formula	space group	theory	result
monoclinic Ge2Te3	C2	derived from r2SCAN and from the RPA on formation and cohesion (on r2SCAN's orbitals)	RPA–DFT formation energy discrepancy 0.02 eV per atom
Cs2SnO2	P-1	r2SCAN meta-GGA	electronic part of the relative permittivity at the r²SCAN level 3.65